Sr2Ca4Te3Se3 (No. 12) by HSE06 (remark: doubtful: it includes the strain energy of another functional's geometry) -> enthalpy of mixing ΔH_mix from the Immm end members SrCa2Te3 and SrCa2Se3 24.15 meV/atom